r²SCAN+rVV10 gives triclinic SnRuSi2As5 (space group P-1, #2) a density of 5.82 g/cm³, an energy above competing phases of 141 meV/atom and a cohesive energy of 3.99 eV/atom.
r2SCAN predicts that monoclinic PdGd4O7 (space group C2/m, #12) has a gain of a spin spiral over the lowest collinear order of 0.0 meV per magnetic atom, a twist of the spin spiral of 0 ° per nm and an angle from collinear of the spiral's nearest spins that turn of 0.00 °.
r2SCAN gives MgBe6C2N2 (space group P-4m2) a formation energy of -0.67 eV per atom.
r2SCAN predicts that Mn2Pd9Cd (space group P4/mmm) has a volume of 15.2 Å³ per atom.
r2SCAN predicts that SrRu2O4 (space group I41/amd) has a net magnetic moment of 0.57 μB per atom.
r2SCAN gives monoclinic FeMnYO4 (space group P2/m, #10) a density of 4.94 g/cm³, an energy above competing phases of 31 meV/atom and a cohesive energy of 5.89 eV/atom.
r2SCAN predicts that tetragonal GaPd5Co2S2 (space group I4/mmm, #139) has a volume of 14.1 Å³ per atom.
derived from DFT (r²SCAN) predicts that monoclinic Al3Mg3N5 (space group Pc, #7) has a band gap of the r2SCAN run from which G0W0 starts of 2.86 eV.